Calculated properties

crystal; symmetry; case; functional; result
CsK2At3; P-3m1, #164; -; r²SCAN; conduction-band effective mass 0.29 m₀
La2Ir3RhGe4; P-4m2; neutral La vacancy, 30-atom cell, from the pure elements; PET-OMat-S (machine-learned potential); E_f 4.11 eV
Ba2Ag2Sn; -; (010)-oriented slab, about 13 Å thick (on the ordered crystal's own axes); HSE; workfunction 2.84 eV
sodium peroxide; Immm, #71; (010)-oriented surface, 9.7 Å film; HISS; theoretical VBM–CBM gap 3.86 eV